Compound	Symmetry	System	Method	Remark	Result
decomposition of chemisorbed or physisorbed C2H2 to surface-bound CHC and H on Al/Ir-terminated IrAl(110)	-	-	optB88-vdW//rev-vdW-DF2	the same calculation in rev-vdW-DF2 missed its lab check	activation energy (E_a) relative to the adsorbed reactant state 1.74 eV; transition-state energy referenced to the vapor-phase reactant -0.86 eV
Ir_3 cluster on α-cristobalite SiO2(101) functionalized with F at 4.9 per nm²	-	lowest-energy flat-lying configuration	r2SCAN+rVV10	-	minimum Ir-Ir interatomic distance in the cluster 2.20 Å; min. distance to a surface fluorine atom 2.80 Å; net atomic charge summed over the cluster, Bader method 0.09 e; m_s of the cluster (Hirshfeld, net) 1.0 Bohr magnetons; energy to detach the cluster from the support with its shape held frozen (positive if bound) 0.69 eV
gas-phase ion-pair formation e⁻ + SiMe3(CH2Ph) → SiMe3⁺ + CH2Ph⁻ + e⁻	-	-	PBE0-D3(BJ)//ωB97X-D3(BJ)	not checked against measurements	thermodynamic energy threshold E_thr at 0 K 8.70 eV
Hf-substituted wurtzite AlN (cation-site fraction 6.25%) with compensating cation vacancies (cation-site fraction 2.08%)	-	(0001) film, ε_xx = ε_yy = -1%, single SQS cell (Al44Hf3N48)	DFT-LDA	not checked against measurements	low-frequency dielectric constant for E ⊥ c, clamped cell 8.50; ε_∥(0) for E ∥ c at fixed strain 10.24
amorphous 1:2:1 indium-gallium-zinc oxide	-	In atom (neighbours O at 2.13, 2.13, 2.21, 2.21, 2.27 and 2.32 Å; nearest metal Ga at 3.04 Å; 3.41 Å from the defect) at an O vacancy (charge +1; the missing O was bonded to 1 In, 1 Ga and 1 Zn; nearest metals Ga at 1.9 Å, Zn at 2.0 Å, In at 2.6 Å, In at 3.1 Å and Ga at 3.4 Å)	r2SCAN meta-GGA	a learned potential made the glass; this form is never the stable one in HSE06	s-orbital spin population in the atom's PAW sphere 0.002 electrons; p-electron spin moment of the atom within its PAW sphere -0.001 electrons; d-projected spin population within the atomic PAW sphere 0.000 electrons
subsurface interstitial O under the Al-terminated Al3Ti(110) surface	-	the most weakly bound atom of an adsorbed layer of 10.0 O atoms/nm² (7 per cell), with the others left on the surface, most stable site 2.15 to 5 Å deep	rev-vdW-DF2	this method missed its lab check on pure metals; the layer reconstructs the surface, and other reconstructions may be lower; reference state: metastable, as a structure with one of the layer's atoms under the surface lies lower	E − E(O on surface) 1.38 eV
CH2C(O)CHNCH/Cu(111)	-	-	RPBE//rev-vdW-DF2	the same calculation in rev-vdW-DF2 missed its lab check	energy of formation from CH4(g), NH3(g), H2O(g) and H2(g) 8.87 eV
1L-MoS2 on polar 1L-CuGaP2Se6	-	2×2 on 1×1 supercell, polar layer strained to match, polarization pointing away from MoS2, which sits on the Cu-free side	HSE06 on r2SCAN+rVV10 geometries	not checked against measurements	E_v(MoS2) − E_v(polar layer) 0.064 eV; MoS2 VBM vs. vacuum below the polar layer -5.973 eV; CBM offset ΔE_CBM of MoS2 referenced to the polar layer 0.314 eV; E_C of MoS2 relative to E_vac on the polar-layer side of the stack -3.825 eV
third transition state in the aqueous oxidation of the Si-H bond of Si(GeH3)2(OH)-H (a cluster model of SiGe) by peracetic acid	-	3 further explicit waters, etchant at 1 mol/L, multistep oxidation; at this point: H-O forms, Si-H breaks, O-O breaks and 3 H transfers	B3LYP-D4/C-PCM	-	Si(central)–H(leaving) bond length 1.587 Å; magnitude of the unstable-mode frequency 591 cm^-1
a free-standing (111) film of 5 cation layers cut from polar orthorhombic (Pca21) HfO2	-	polar axis c, with 1 × (F⁻ added on the positive face and O replaced by F on the negative face) per 45 Å² cell	one-shot HSE06 on r2SCAN+rVV10 orbitals and geometries	not checked against measurements; the k-mesh can miss a band edge	ionization potential of the positively poled surface 8.37 eV; VBM depth below the vacuum level of the negative polar face 7.71 eV; E_vac − E_CBM at the positive polar face 2.45 eV; electron affinity (negative polarization face) 1.79 eV; computed band gap (counting any surface states) 5.92 eV
*MoOCl3 → *MoCl3 + *O on Mo3Si(110) (Si-terminated)	-	-	harmonic transition-state theory on rev-vdW-DF2	this method missed its lab check on barriers; the barrier may be too low, as DFT didn't follow the whole path	log10 of the forward rate constant in s⁻¹ at 200 °C 5.8; log10 of the forward rate constant in s⁻¹ at 300 °C 7.2; log10 of the forward rate constant in s⁻¹ at 400 °C 8.1; lg(k_rev/s⁻¹) at 300 °C, site-normalised, unit coverages 5.3; log10 of the reaction probability per incident gas molecule at 300 °C 0.0
an isolated pair of neutral P and Co atoms	-	lowest electronic state found, relative to the separate atoms	scalar-relativistic ωB97M-V	not checked against measurements	potential energy of interaction with the atoms 0.2 Å apart 7738.1 eV; potential energy of interaction with the atoms 0.25 Å apart 4902.7 eV; potential energy of interaction with the atoms 0.3 Å apart 3200.4 eV; potential energy of interaction with the atoms 0.35 Å apart 2172.0 eV; potential energy of interaction with the atoms 0.4 Å apart 1514.1 eV; potential energy of interaction with the atoms 0.45 Å apart 1084.3 eV
bare Co(0001) surface	-	reaction MoCl3* → MoCl2* + Cl* (further dissociation; following MoCl5 → MoCl4* + Cl* and then MoCl4* → MoCl3* + Cl*; the grafted Mo is bonded to five Co of the surface), 0.84 nm² slab cell	transition-state theory on r2SCAN+rVV10	not checked against measurements; the reference surface isn't in its lowest form	log k (base 10, s⁻¹) relative to the beginning of the reaction pathway, T = 100 °C 10.8; log k (base 10, s⁻¹) relative to the beginning of the reaction pathway, T = 200 °C 11.2; log k (base 10, s⁻¹) relative to the beginning of the reaction pathway, T = 300 °C 11.5; log k (base 10, s⁻¹) relative to the beginning of the reaction pathway, T = 400 °C 11.6
initially bare wurtzite ZnO(10-10), after adsorbing 1.5 HF per nm²	-	1.34 nm² cell	r2SCAN+rVV10	-	mean Bader charge of added F bonded to 1 Zn -0.77 e; d_F-Zn (avg.), added F bound to 1 Zn 1.864 Å
gas-phase EI fragmentation Co(O)H + e⁻ → [CoO]⁺ + H + 2e⁻	-	-	CCSD(T)//ωB97X-D3(BJ)	not checked against measurements; some of this molecule's thresholds have a large triples correction	thermodynamic energy threshold E_thr at 0 K 11.18 eV
gas-phase ion-pair formation e⁻ + RhMe(CO)2 → RhMe(CO)⁻ + CO⁺ + e⁻	-	-	r2SCAN-D4//ωB97X-D3(BJ)	not checked against measurements	thermodynamic energy threshold E_thr at 0 K 14.29 eV
isolated neutral Ti–W atom pair	-	head-on approach along the lowest potential curve found, at the stated c.m. energy	scalar-relativistic CCSD(T)	not checked against measurements	apsis of the collision at 300 eV 0.836 Å; apsis of the collision at 1000 eV 0.621 Å; apsis of the collision at 3000 eV 0.4449 Å
perovskite polymorph of NaTaO3	-	(001) film, -1% biaxial epitaxial strain, Pnma	HSE06 on r2SCAN+rVV10 geometries	not checked against measurements	computed band gap 4.25 eV
CH3N(C)CH2CH2N(CH2)CH3 on Al/Co-terminated CoAl(110)	-	-	r2SCAN+rVV10//rev-vdW-DF2	the same calculation in rev-vdW-DF2 missed its lab check; the slab's lower magnetic state isn't used	formation energy relative to CH4(g), NH3(g) and H2(g) 5.40 eV
the reaction cyclo[C(CH3)(SiCl)CHCHCHCH]* → (MeCp)* + SiCl* on Si-terminated PtSi(011) (axes b < a < c)	-	-	RPBE//rev-vdW-DF2	the surface itself rearranges; no saddle, as the path falls straight to the products	energy barrier of the proposed pathway from the adsorbed reactant 0.62 eV
cubic silicon	#227	Sn substituting for Si at the (111) coherent twin boundary, q = 0	r2SCAN (VASP)	not checked against measurements	ΔE_seg (site adjacent to the fault plane, nearest position, negative = segregation favored) -0.055 eV
aqueous GeH2(OH)-SiH3 + OH⁻ reaction (Ge–Si cleavage, SiGe cluster model)	-	with 3 extra explicit water molecules and 1 M etchant, via an associative route	DLPNO-CCSD(T)/CBS//B3LYP-D4 plus ωB97M-V/SMD solvation	this method missed its lab check	complexation free energy at 25 °C (reactant complex minus separated reactants) 14.4 kJ/mol; Gibbs free energy of the first transition state (Ge-O bond formation and H transfer) relative to the separated reactants at 25 °C 49.7 kJ/mol; free energy of intermediate 1 (adduct) at 25 °C with respect to the separated reactants 41.6 kJ/mol; ΔG‡(TS2) with respect to the separated reactants for Ge–Si bond scission at 25 °C 96.3 kJ/mol; ΔG of the second intermediate vs. separated reactants (bond broken, new group bound to the center, 25 °C) 78.7 kJ/mol; G_rel of the 3rd TS (H transfer, T = 25 °C, zero at separated reactants) 89.0 kJ/mol
*SiHI2 → *SiI2 + *H on NiSi2(111) (Si-terminated)	-	-	RPBE//rev-vdW-DF2	a reactant or product has no intact minimum	activation energy (E_a) relative to the adsorbed reactant state 0.66 eV
Mn⁺ + Cl⁻ ion-pair channel in gas-phase electron–MnCl collisions	-	-	PBE0-D3(BJ)//ωB97X-D3(BJ)	not checked against measurements	thermodynamic energy threshold E_thr at 0 K 7.35 eV